Computed values

r2SCAN meta-GGA predicts that RhPt3 (P4/mmm) has a g(EF) of 1.19 per eV per atom.
r2SCAN+rVV10 gives CoSI (C2/m) a me* (12° from [001]) of 0.47 mₑ, an electron effective mass along b of 0.99 mₑ and an effective mass of conduction electrons along a direction inclined 12° to the reciprocal lattice vector a* of 2.1 mₑ.
r2SCAN meta-GGA gives AuF₄ (Fdd2, orthorhombic) a hydrostatic pressure coefficient of the energy gap of 9.5 meV/GPa, a theoretical ∂Eg/∂(ln V) of -0.26 eV, a theoretical derivative of the smallest direct gap with respect to ln V of -0.14 eV, a volume scaling exponent of the magnetic moment of -0.08 and a bulk modulus of 27.4 GPa.
r2SCAN meta-GGA gives Ti₂Cr₃Si (P6₃/mmc, hexagonal) (remark: metallic, and in good metals electrons carry most of the heat) a B/G ratio of 2.67, a speed of longitudinal sound waves of 7.15 km/s, a transverse acoustic velocity of 3.57 km/s, a Debye velocity of 4.01 km/s, a Debye temperature θD of 505 K and an amorphous limit of the lattice thermal conductivity of 1.4 W/(m·K).